Calculated properties

## Ga$_2$AlIn$_2$As$_5$ (R3m)
DFT (PBEsol) results
remark: without LO-TO splitting
ω$_{max}$(Γ): 360 1/cm

## ordered Sc$_{0.5}$Al$_{0.5}$N (I4$_1$/amd), at 8 GPa
DFT (PBEsol) results
remark: without LO-TO splitting
ω$_{max}$(Γ): 658 1/cm